First-principles data

HSE06 predicts that near-interface H interstitial in GeO2/Ge(001) (distance to interface 1 = 0.8 Å, in a-GeO2, CN(O) = 1 at q = +1, CN(O) = 1 at q = -1) (remark: one site in one model; a metastable level; includes a wider rearrangement of the stack; the H stays a proton, with its electrons on the stack's own atoms; this method missed its lab check) has a transition level above valence band of Ge (0/-1) of 0.38 eV, a transition level below conduction band of Ge (0/-1) of 0.29 eV, a transition level above valence band of amorphous GeO2 (0/-1) of 3.91 eV and a transition level below conduction band of amorphous GeO2 (0/-1) of 1.28 eV.

HISS gives an unsaturated bond on a Ge atom bonded to three other Ge atoms, close to the interface of Al2O3 on Ge(001) (interface 2 (lower Ge(001) face in contact with Al2O3), 0.5 Å into the Ge) (remark: one site in one model; one charge is only metastable; the same calculation in HSE06 failed its lab check on Si and SiC) a transition level above valence band of Ge (+1/0) of -0.20 eV.